Simulation summary

## hydroxylated (0001) slab of hexagonal La2O3 (OH coverage: 10.0 nm⁻²), Cl atom (in Cl3Zr; bonded to Zr, and to La of the surface; accepting 2 H bonds from O; one of 2 alike) of the adsorbed product of the step O-H* + ZrCl4 → O-ZrCl3* + HCl, surface concentration Γ = 0.83 nm⁻²
PBEsol ΔSCF on r2SCAN+rVV10 geometries results
remark: its lab check passed, but had no case like this; one of several forms of this termination; the surface is metastable, as it has a lower form; the product may have lower forms; a little less sure, as it converged slowly
Cl 2p3/2 core ionization energy (relative to the vacuum level of the surface with no adsorbate, calibrated using one experimental peak): 202.25 eV

## hydroxylated (111) surface of MgO with a bridging OH coverage of 13.1 nm⁻², Cl atom (no bond to the surface; accepting 3 H bonds from O; one of 2 alike) of reacted SiH2Cl2 (split into SiH2 (on O) and 2 × Cl (with no bond to the surface)), surface concentration Γ = 1.09 nm⁻²
PBEsol ΔSCF on r2SCAN+rVV10 geometries results
remark: its lab check passed, but had no case like this; other products may be lower
Cl 2p3/2 core ionization energy (relative to the vacuum level of the surface with no adsorbate, calibrated using one experimental peak): 200.29 eV